crystal	symmetry	case	method	refractive index at 589 nm, if that lies below the direct gap, on HSE06's bands	birefringence at 589 nm, if that lies below the direct gap, on HSE06's bands
RhBO3	R-3c	wavelength: 589	HSE06 with independent particles, at 589 nm	2.299	0.086